Y6GeTe2S3 (C2/m) was studied in r2SCAN meta-GGA (remark: metallic, and in good metals electrons carry most of the heat), where its B/G ratio equals 1.62, its longitudinal wave speed cL equals 5.09 km/s, its vt equals 2.96 km/s, its mean sound velocity vm equals 3.28 km/s, its Debye temperature θD equals 336 K and its minimum lattice contribution to the thermal conductivity equals 0.72 W m-1 K-1.
Within r2SCAN meta-GGA, CaAgP (P21/m) is found to have a B/G ratio of 1.63, a longitudinal wave speed cL of 5.17 km/s, a vt of 3.00 km/s, a mean sound velocity vm of 3.33 km/s, a Debye temperature θD of 366 K and a minimum lattice contribution to the thermal conductivity of 0.85 W m-1 K-1.
Er2CdS4 spinel was studied in r2SCAN meta-GGA, where its B/G ratio equals 2.80, its longitudinal wave speed cL equals 4.35 km/s, its vt equals 2.14 km/s, its mean sound velocity vm equals 2.40 km/s, its Debye temperature θD equals 246 K and its minimum lattice contribution to the thermal conductivity equals 0.57 W m-1 K-1.
Ca8Al (I4/mmm) was studied in r2SCAN meta-GGA (remark: metallic, and in good metals electrons carry most of the heat), where its B/G ratio equals 1.65, its longitudinal wave speed cL equals 4.69 km/s, its vt equals 2.71 km/s, its mean sound velocity vm equals 3.01 km/s, its Debye temperature θD equals 268 K and its minimum lattice contribution to the thermal conductivity equals 0.50 W m-1 K-1.